Simulation summary

## monoclinic zirconium(IV) oxide, substitutional tungsten on the zirconium site, spin-polarized, total moment 1 μB at charge state +1 and 2 μB at charge state 0
DD-r²SCAN results
remark: the host also self-traps holes; such barriers missed their lab check, and real ones can be far lower
Marcus hole-capture barrier, q = 0: 1.93 eV

## monoclinic HfO2 (P21/c), Re on Hf's site, net spin 3 μB at charge -2 and 2 μB at charge -3, in a metastable form at charge -3
DFT-r2SCAN results
remark: one charge is never the lowest (negative U); the spin is unsure; one charge would lose its carrier to a band; from an extrapolated curve; such barriers missed their lab check, and real ones can be far lower
electron capture barrier from Marcus theory (initial charge state -2): 0.24 eV

## diamond cubic Si (Fd-3m), Ga on Si's site next to a vacancy of Si, net spin 0 μB at charge +1 and 1 μB at charge 0
DFT-r2SCAN results
remark: the carrier changes its orbital on the way; such barriers missed their lab check, and real ones can be far lower
electron capture barrier from Marcus theory (initial charge state +1): 0.84 eV
classical hole-capture energy barrier from the crossing of the configuration-coordinate curves, initial charge 0: 0.00 eV
Marcus hole-capture barrier, q = 0: 0.00 eV

## alpha-Al2O3 (R-3c), Sb on Al's site, net spin 0 μB at charge +2 and 1 μB at charge +1
DD-r²SCAN results
remark: one charge is never the lowest (negative U); such barriers missed their lab check, and real ones can be far lower
electron capture barrier from Marcus theory (initial charge state +2): 0.71 eV
classical hole-capture energy barrier from the crossing of the configuration-coordinate curves, initial charge +1: 2.21 eV
Marcus hole-capture barrier, q = +1: 1.43 eV

## alpha-quartz SiO2 (P3221), interstitial H next to interstitial O, net spin 1 μB at charge 0 and 0 μB at charge -1, in a metastable form at charge 0
DFT-r2SCAN results
remark: other motions may carry the capture; one vibration describes it poorly; such barriers missed their lab check, and real ones can be far lower
Marcus hole-capture barrier, q = -1: 0.00 eV

## monoclinic gallium sesquioxide, substitutional iron on the gallium site, Ga site with 6 O ligands, mean bond length 2.00 Å, net spin moment 4 μB when the charge is +1 and 5 μB when it is 0
DFT-HSE06 results
remark: the spin is unsure; from an extrapolated curve; such barriers missed their lab check, and real ones can be far lower
electron capture barrier from Marcus theory (initial charge state +1): 1.45 eV

## α-gallium mononitride, gold interstitial, total spin moment of 0 μB in the +1 charge state and 1 μB in the 0 charge state, with a metastable structure in the +1 charge state
DFT-HSE06 results
remark: one vibration describes it poorly; from an extrapolated curve; such barriers missed their lab check, and real ones can be far lower
electron capture barrier from Marcus theory (initial charge state +1): 0.13 eV
Marcus hole-capture barrier, q = 0: 0.93 eV

## diamond-cubic Ge (Fd-3m), Rh on Ge's site, net spin 0 μB at charge +1 and 1 μB at charge 0
DFT-HSE06 results
remark: the carrier changes its orbital on the way; such barriers missed their lab check, and real ones can be far lower
electron capture barrier from Marcus theory (initial charge state +1): 0.41 eV
Marcus hole-capture barrier, q = 0: 0.07 eV

## 4H-SiC (P63mc), Ir on Si's site, on the hexagonal site of Si, net spin 0 μB at charge +1 and 1 μB at charge 0
DD-r²SCAN results
remark: such barriers missed their lab check, and real ones can be far lower
electron capture barrier from Marcus theory (initial charge state +1): 1.35 eV
classical hole-capture energy barrier from the crossing of the configuration-coordinate curves, initial charge 0: 2.45 eV
Marcus hole-capture barrier, q = 0: 2.06 eV

## w-aluminium nitride, substitutional mercury on the aluminum site, spin-polarized, total moment 1 μB at charge state 0 and 0 μB at charge state -1
DD-r²SCAN results
remark: such barriers missed their lab check, and real ones can be far lower
Marcus hole-capture barrier, q = -1: 0.46 eV

## β-Si3N4 (P63/m), Zn on Si's site, net spin 1 μB at charge -1 and 0 μB at charge -2
HISS results
remark: such barriers missed their lab check, and real ones can be far lower
Marcus hole-capture barrier, q = -2: 0.27 eV

## bixbyite diindium trioxide, substitutional nickel on the indium site, In site with 6 O ligands, mean bond length 2.18 Å, net spin moment 1 μB when the charge is 0 and 2 μB when it is -1
DFT-r2SCAN results
remark: the host also self-traps holes; such barriers missed their lab check, and real ones can be far lower
Marcus hole-capture barrier, q = -1: 0.05 eV

## zincite (zinc monoxide), nitrogen interstitial, spin-polarized, total moment 0 μB at charge state +3 and 1 μB at charge state +2
DFT-HSE06 results
remark: the same atoms are lower as another defect; one charge is never the lowest (negative U); the carrier changes its orbital on the way; such barriers missed their lab check, and real ones can be far lower
electron capture barrier from Marcus theory (initial charge state +3): 0.02 eV
classical hole-capture energy barrier from the crossing of the configuration-coordinate curves, initial charge +2: 0.10 eV
Marcus hole-capture barrier, q = +2: 0.10 eV

## ZB gallium monoarsenide, arsenic-on-gallium antisite defect, spin-polarized, total moment 0 μB at charge state +2 and 1 μB at charge state +1
DD-r²SCAN results
remark: such barriers missed their lab check, and real ones can be far lower
electron capture barrier from Marcus theory (initial charge state +2): 0.93 eV
classical hole-capture energy barrier from the crossing of the configuration-coordinate curves, initial charge +1: 0.12 eV
Marcus hole-capture barrier, q = +1: 0.10 eV

## zinc-blende SiGe (F-43m), interstitial B, an ordered alloy, net spin 1 μB at charge 0 and 0 μB at charge -1, in a metastable form at charge 0
HISS results
remark: one charge is never the lowest (negative U); such barriers missed their lab check, and real ones can be far lower
electron capture barrier from Marcus theory (initial charge state 0): 0.07 eV
Marcus hole-capture barrier, q = -1: 0.11 eV